DFT results

| Crystal | System | Method | Remark | IR intensity per cell with the field normal to the surface [km/mol] |
|---|---|---|---|---|
| Si(001)-2×1 with all other surface sites capped by H | band of the Si-H stretch of SiH bonded to Ge and two Si (one mode per cell) at the reacting site after the step SiH4(g) → SiH3* + H* (at the two atoms of one dimer (bare Si and bare Ge)), 2.4 nm² cell | rev-vdW-DF2 | not checked against measurements; the product may have lower forms | 13 |
| SiO2 (amorphous, surface OH: 4.1 nm⁻²) | band of the O-H stretch of hydrogen-bonded OH bonded to Si (the highest in wavenumber of 3 such; one mode per cell) at the reacting site before the step O-H* + O-Hf(C5H5)(NMe2)2* → (O)2Hf(C5H5)(NMe2)* + HNMe2 (earlier: HfCp(NMe2)3 binds at O-H and loses NMe2 as HNMe2), 1.5 nm² cell | PBEsol | not checked against measurements; one small patch, and a learned potential made the glass | 53 |